We ran r²SCAN+rVV10 on the (11-20) surface plane of CeTi<sub>2</sub>O<sub>6</sub> (P-31m) (thickness t = 10.1 Å) and found that its CBM depth below vacuum is 5.42 eV.
When a sheet of SnZnSe2 (P63mc) (2 layers) is calculated with r2SCAN (remark: doubtful), the CBM depth below vacuum is 5.70 eV.
We ran HSE06 on neutral antisite sulfur on the titanium sublattice in a sheet of titanium trisulphide (32-atom supercell) (remark: doubtful) and found that its CBM depth below vacuum is 4.89 eV.
We ran PBEsol on the (100) surface plane of InGaSSe (Pmn2<sub>1</sub>) (thickness t = 3.9 Å) and found that its CBM depth below vacuum is 4.50 eV.
We ran HSE06 on the (10-11) surface plane of Ce<sub>2</sub>N<sub>2</sub>Se (P-3m1) (thickness t = 9.1 Å) and found that its CBM depth below vacuum is 1.34 eV.
We ran r2SCAN on a (100)-cut slab of RbIn<sub>4</sub>I<sub>5</sub> (~11 Å thick ({310} of the parent cubic lattice), outermost In replaced by Au) and found that its CBM depth below vacuum is 3.15 eV.
We ran r²SCAN+D3(BJ)-ATM on the (11-20) surface plane of YScCS (R3m) (thickness t = 7.1 Å) and found that its CBM depth below vacuum is 2.57 eV.
We ran vdW-DF3-opt2 on the (100) surface plane of Ga<sub>2</sub>AlAs<sub>3</sub> (C2) (thickness t = 18.0 Å) and found that its CBM depth below vacuum is 4.25 eV.
We ran HSE06 on a two-dimensional structure of ScInSnF<sub>6</sub> (P3) (2 monolayers) (remark: doubtful) and found that its CBM depth below vacuum is 4.80 eV.
When the (110) surface plane of BeCdSe<sub>2</sub> (I-42d) (thickness t = 4.0 Å) is calculated with r2SCAN, the CBM depth below vacuum is 3.35 eV.
We ran r2SCAN on the (11-20) surface plane of SrCa<sub>2</sub>N<sub>2</sub> (P-3m1) (thickness t = 5.9 Å) and found that its CBM depth below vacuum is 2.16 eV.
We ran r2SCAN on the (11-20) surface of LuTlPo2 (R-3m) (8.8 Å film) and found that its CBM depth below vacuum is 3.30 eV.
We ran HSE12 on the (100) surface of AgHg2BSe4 (I-4) (14.4 Å film) and found that its CBM depth below vacuum is 5.03 eV.
When the (010) surface plane of calcium fluorotitanate (C2/m) (thickness t = 11.6 Å) is calculated with PBEsol, the CBM depth below vacuum is 4.83 eV.
We ran HISS on a two-dimensional structure of PdN<sub>2</sub>O<sub>6</sub> and found that its CBM depth below vacuum is 4.40 eV.
When the (100) surface plane of Ga<sub>3</sub>AlP<sub>3</sub>As (Pmm2) (thickness t = 9.7 Å) is calculated with r2SCAN, the CBM depth below vacuum is 4.36 eV.